Crystal, Space group, System, Functional, a [Å], b [Å], Length of lattice vector c [Å], Density [g/cm³], Average nearest-neighbor distance [Å], Distance from chlorine to the closest atom in its first coordination shell [Å]
BrCa4ClH6, "C2/m, No. 12", +1.5% [010] uniaxial strain, hybrid DFT (HSE06), 15.06, 3.937, 6.688, 2.639, 2.418, 3.040